First-principles data

HSE run on ordered In₀.₂₅Ga₀.₇₅N (R3m), substitutional Zn impurity at the In site, 1 in 4 (remark: doubtful: it includes the strain energy of another functional's geometry) finished: substitutional energy = 1.04 eV
MACE-MPA-0 (machine-learned potential) run on cubic aluminum arsenide, substitutional Bi impurity at the As site, 1 in 27 finished: substitutional energy = 1.68 eV
GGA-PBEsol run on B₂CoNb (Pnma), substitutional Rh impurity at the Co site, 1 in 8 finished: substitutional energy = 0.76 eV
r²SCAN+SOC run on AuIn₈La₂ (P4/mmm), substitutional Pt impurity at the Au site, 1 in 4 finished: substitutional energy = -1.02 eV
HSE run on Mg₇NiO₈ (P4/mmm), substitutional Cu impurity at the Mg site (site 3 of 4), 1 in 28 (remark: doubtful: it includes the strain energy of another functional's geometry) finished: substitutional energy = 4.62 eV
MACE-MPA-0+D3(BJ) (machine-learned potential) run on Cl₂Cs₂F₄Pt (I4/mmm), substitutional Rb impurity at the Cs site, 1 in 8 finished: substitutional energy = 0.13 eV
GGA-PBEsol run on CoHfInRh (I-4m2), substitutional Pd impurity at the Rh site, 1 in 8 finished: substitutional energy = 0.27 eV
GGA-PBEsol run on PdNi6 (I4/mmm), Cd substituting for Pd, 1 in 5 finished: substitutional energy = 0.07 eV
MS1 run on Sc2ZrGa2 (P4/mbm), Sn substituting for Ga, 1 in 12 (remark: doubtful: it includes the strain energy of another functional's geometry) finished: substitutional energy = -0.18 eV
HSE run on AsPd₅V (P4/mmm), substitutional Sb impurity at the As site, 1 in 4 (remark: doubtful: it includes the strain energy of another functional's geometry) finished: substitutional energy = 0.30 eV
r²SCAN run on ScRh4 (C2/m), La substituting for Sc, 1 in 6 finished: substitutional energy = 1.70 eV
HSE run on Al₂CuIr₂MnZr₂ (P-4m2), substitutional Ag impurity at the Ir site (site 1 of 2), 1 in 8 finished: substitutional energy = 2.76 eV
MS-PBEl run on Al₂CuPtRu₂ (P4/mmm), substitutional Zn impurity at the Pt site, 1 in 4 finished: substitutional energy = 1.68 eV
r²SCAN+D3(BJ)-ATM run on As₆Ga₅In (P-4m2), substitutional Zn impurity at the Ga site (site 3 of 3), 1 in 20 (remark: doubtful: it includes the strain energy of another functional's geometry) finished: substitutional energy = 0.70 eV
WC run on ordered Sn₀.₁Ge₀.₉ (Cm), substitutional B impurity at the Ge site (site 4 of 5), 1 in 27 (remark: doubtful: it includes the strain energy of another functional's geometry) finished: substitutional energy = 0.88 eV
mBEEF run on C₂N₄Si (Pn-3m), substitutional Cd impurity at the Si site, 1 in 4 (remark: doubtful: it includes the strain energy of another functional's geometry) finished: substitutional energy = 6.05 eV
PET-OMAD-S+D3(BJ) (machine-learned potential) run on ordered Hf₀.₄Zr₀.₆Se₂ (P-1), substitutional As impurity at the Se site (site 3 of 5), 1 in 20 finished: substitutional energy = 1.83 eV
HSE run on PtSr₃ (P312), substitutional Y impurity at the Sr site, 1 in 18 finished: substitutional energy = 0.21 eV
PET-OMAD-S (machine-learned potential) run on Cu3SbS4 (Pmn21), Al substituting for Cu (site 2 of 2), 1 in 12 finished: substitutional energy = -1.52 eV
MACE-MPA-0+D3(BJ) (machine-learned potential) run on LaN₂OTa (Pmc2₁), substitutional Ca impurity at the La site (8-fold site), 1 in 8 (remark: doubtful) finished: substitutional energy = 1.52 eV
r²SCAN+SOC run on O₅Ti₄ (I4/m), substitutional Sb impurity at the Ti site, 1 in 16 (remark: doubtful: it includes the strain energy of another functional's geometry) finished: substitutional energy = 6.08 eV
vdW-DF-cx run on Sc4GaN5 (I4/mmm), In substituting for Sc (site 2 of 2), 1 in 20 (remark: doubtful: it includes the strain energy of another functional's geometry) finished: substitutional energy = 5.09 eV
HSE run on Rh2Pd (P-3m1), Au substituting for Pd, 1 in 9 finished: substitutional energy = 0.20 eV
PET-OMat-S+D3(BJ) (machine-learned potential) run on ordered Cd₀.₅Hg₀.₅Te (P3₁21), substitutional Li impurity at the Hg site, 1 in 9 finished: substitutional energy = -0.94 eV
r²SCAN run on ordered Sn₀.₄₃₇₅Ge₀.₁₂₅Si₀.₄₃₇₅ (P2), substitutional Sb impurity at the Sn site (site 4 of 5), 1 in 14 finished: substitutional energy = 0.67 eV
r²SCAN+D3(BJ) run on AsCu₂O₄ (I4₁/amd), substitutional Si impurity at the As site, 1 in 4 (remark: doubtful: it includes the strain energy of another functional's geometry) finished: substitutional energy = -4.85 eV
HSE run on BeCdZn2S4 (Cm), Cl substituting for S (site 1 of 8), 1 in 16 (remark: doubtful: it includes the strain energy of another functional's geometry) finished: substitutional energy = 1.46 eV
HSE run on CuSe₂Y (P2₁/c), substitutional Sr impurity at the Y site, 1 in 8 (remark: doubtful: it includes the strain energy of another functional's geometry) finished: substitutional energy = 1.70 eV
LDA run on Cu₂HfSi₂ (I4/mmm), substitutional Zn impurity at the Si site, 1 in 10 (remark: doubtful: it includes the strain energy of another functional's geometry) finished: substitutional energy = 0.04 eV
r²SCAN+rVV10+SOC run on ditantalum silicide (I4/mcm), substitutional Pd impurity at the Si site, 1 in 8 finished: substitutional energy = 1.50 eV
r²SCAN+rVV10 run on Pb₆S₅Se (P-3m1), substitutional N impurity at the S site (site 2 of 3), 1 in 15 finished: substitutional energy = 3.87 eV
MACE-MPA-0 (machine-learned potential) run on BeHg₃Te₄ (P-43m), substitutional Ga impurity at the Hg site, 1 in 12 finished: substitutional energy = 0.01 eV